{"formula": "H4InTh2", "sg": "I4/mcm", "xc": "PBEsol", "D(E) averaged from about 0.4 eV below to about 0.4 eV above EF [states/eV per atom]": 0.285, "G_Hill [GPa]": 66.26, "Young's modulus E in the Hill approximation [GPa]": 164.0, "stiffness matrix element C11 [GPa]": 186.1, "stiffness matrix element C12 [GPa]": 64.35, "stiffness matrix element C13 [GPa]": 55.41}
{"formula": "cubic barium zirconium oxide", "case": "-0.8% uniaxial strain along [111]", "xc": "rigid-ion Morse (force field)", "strain energy per atom [meV per atom]": 0.640, "uniaxial normal stress (compression negative) [GPa]": -1.728}
{"formula": "Al2NiTi", "sg": "Pmc21", "case": "+3% biaxial strain in the (100) plane", "xc": "PBE", "D(E) averaged from about 0.2 eV below to about 0.2 eV above EF [states/eV per atom]": 0.830, "strain energy per atom [meV per atom]": 15.30, "mean in-plane stress σ∥ (positive = tensile) [GPa]": 5.345}
{"formula": "Fe6Si6Zr", "sg": "Cmmm", "case": "+1.5% uniaxial strain along [1-100]", "xc": "PET-OMat-S (machine-learned potential)", "volume per atom [Å³ per atom]": 12.4}
{"formula": "BiCo3Cr2O8", "sg": "R-3m", "xc": "PBE+U", "computed E_CBM − E_VBM over the mesh k-points only (may exceed the true Eg, taken as 0 if below 0.1 eV) [eV]": 0.00}
{"formula": "BiSbTe3", "sg": "Cm", "xc": "PBE+D3(BJ)", "configurational energy (P2/m ordering taken as zero) [meV per atom]": 0.853}
{"formula": "GeNb2", "sg": "P-3m1", "xc": "PBEsol", "Debye temperature (elastic) [K]": 291.3}
{"formula": "InGaO3", "sg": "P63/mmc", "case": "-1.6% biaxial strain in the (0001) plane", "xc": "PBE", "me* [m₀]": 0.19}
{"formula": "cubic spinel zinc orthosilicate", "xc": "rigid-ion Morse (force field)", "ΔE relative to Pbam [meV per atom]": -197.6}
{"formula": "orthorhombic iron monoselenide", "sg": "Cmme", "xc": "rVV10", "computed band-gap energy [eV]": 0.00}
{"formula": "RhAl", "sg": "Pm-3m", "case": "on the lattice of CoAl", "xc": "PBEsol", "D(E) averaged from about 0.2 eV below to about 0.2 eV above EF [states/eV per atom]": 0.185, "average Fermi velocity [10⁵ m/s]": 6.415, "G_Hill [GPa]": 173.4, "Young's modulus E in the Hill approximation [GPa]": 455.6, "stiffness matrix element C11 [GPa]": 589.9, "stiffness matrix element C12 [GPa]": 315.3}
{"formula": "CuSnO2", "sg": "I4mm", "xc": "LDA", "D(E) averaged from about 0.2 eV below to about 0.2 eV above EF [states/eV per atom]": 0.532, "average Fermi velocity [10⁵ m/s]": 3.195}